Simulation summary

Within r2SCAN+rVV10, a (10-12)-oriented surface of copper hafnium iodide (Cu$_{2}$HfI$_{6}$) in P-3, trigonal is found to have a surface energy of 0.13 J/m2.
Within DFT (r2SCAN), platinum mercury aluminum silicide (Pt$_{5}$Hg$_{2}$AlSi$_{7}$) in R3m, rhombohedral is found to have a net moment of 0.00 μB/atom.